First-principles data

1. SiC (space group No. 156), (112̄0) surface plane, 9.3 Å film: PBE work function 4.79 eV [experimental value: SiC (phase not stated): work function 3.5 eV (effective Richardson value, thermionic emission)]
2. Pt-In compound Pt₃In₂ (space group No. 194), (0001) surface plane, 6.9 Å film: PBEsol work function 4.82 eV
3. CuMnSe2 (space group R-3m), (11-20) surface, 3.7 Å film: PBE work function 5.26 eV
4. manganese zinc sulfide (MnZnS₂) (space group No. 123), (1 1 0) surface plane, 4.9 Å film: LDA work function 4.71 eV
5. PtNiSi2 (space group Pmn21), (100) surface, 3.5 Å film: PBE work function 4.54 eV
6. rock-salt YAs (space group No. 225), (0 0 1) surface plane, 8.7 Å film: PBEsol (remark: doubtful) work function 4.04 eV
7. Ti-Ta-Al compound TiTaAl₄ (space group No. 38), (0 1 0) surface plane, 5.8 Å film: optB88-vdW work function 4.55 eV
8. zirconium tungsten carbide (ZrWC₂) (space group No. 187), (112̄0) surface plane, 9.3 Å film: r2SCAN+SOC work function 3.88 eV
9. C, point defect N_C in a sheet, 1 in 32: PBEsol work function 3.66 eV
10. ordered PtGe₀.₅Si₀.₅ (space group No. 51), (1 0 0) surface plane, 5.0 Å film: revPBE work function 4.62 eV
11. Zr-Ga compound Zr₃Ga₂ (space group No. 127), (1 0 0) surface plane, 10.9 Å film: LDA work function 3.92 eV
12. Ni (space group Fm-3m), (001) surface, 15.8 Å film: r²SCAN work function 4.95 eV [experimental value: work function 5.22 eV ((001) face)]
13. TaMo3N4 (space group P-3m1), (10-10) surface, 12.3 Å film: WC work function 4.51 eV
14. Pt₃Se₄Te₂ (space group No. 156), atomically thin sheet, 1 layer: LDA (remark: doubtful) work function 5.03 eV
15. Zr2Ag (space group I4/mmm), (001) surface, 11.9 Å film: PW91 work function 3.88 eV
16. HfSTe, atomically thin sheet: WC (remark: doubtful) work function 4.77 eV